DFT results

r2SCAN run on rhombohedral N1 Zr3 (space group #167) finished: shear elastic modulus = 69 GPa, Young's modulus E = 179 GPa
r2SCAN run on monoclinic As1 Sb2 Se2 (space group #12) finished: shear elastic modulus = 16 GPa, Young's modulus E = 39 GPa
r2SCAN run on tetragonal Al4 Pt1 Si2 Tb2 (space group #139) finished: shear elastic modulus = 65 GPa, Young's modulus E = 161 GPa
r2SCAN+rVV10 run on orthorhombic As3 Ba3 In1 (space group #64) finished: shear elastic modulus = 18 GPa, Young's modulus E = 46 GPa
r2SCAN run on orthorhombic Cu3 La4 Pt1 (space group #25) finished: shear elastic modulus = 11 GPa, Young's modulus E = 31 GPa
r2SCAN run on 1T-palladium diselenide (space group #164) finished: shear elastic modulus = 24 GPa, Young's modulus E = 61 GPa
r2SCAN+rVV10 run on tetragonal Cd1 Mg1 Se4 Zn2 (space group #82) finished: shear elastic modulus = 21 GPa, Young's modulus E = 57 GPa
r2SCAN run on monoclinic Ag1 As1 F6 O2 S1 (space group #14) finished: shear elastic modulus = 5 GPa, Young's modulus E = 14 GPa